DFT results

| Compound | Case | Method | ion-clamped dielectric constant (Eg increased to the HSE06 value) | Total (electronic + ionic) dielectric constant with the gap shifted to that of HSE06 |
|---|---|---|---|---|
| scheelite-type BaMoO₄ | carriers: electrons | PBEsol, with the gap widened to HSE06's | 3.2 | 10.3 |